DFT results

r2SCAN+rVV10 run on (001) surface of non-polar orthorhombic (Pbcn) Hf0.5Zr0.5O2, with water at a chemical potential of -1.5 eV from a free molecule's energy at 0 K, lowest termination found (remark: this method missed its lab check) finished: surface energy = 1.49 J/m²
r2SCAN+rVV10 run on (110) surface of tetragonal (P42/nmc) ZrO2, indexed on the primitive cell, with water at a chemical potential of -1.0 eV from a free molecule's energy at 0 K, lowest termination found (remark: this method missed its lab check) finished: surface energy = 0.98 J/m²